Calculations on HgMn7O12 in Im-3 with r²SCAN yield a formation energy from the elements of -1.87 eV per atom. Calculations on CsSrBr3 in Cmcm with r²SCAN yield a formation energy from the elements of -2.29 eV per atom. Calculations on monoclinic Mn$_{2}$GeO$_{5}$ in C2/c with r²SCAN yield a formation energy from the elements of -1.92 eV per atom. Calculations on A15 tungsten with GGA-PBE yield a formation energy from the elements of 0.09 eV per atom.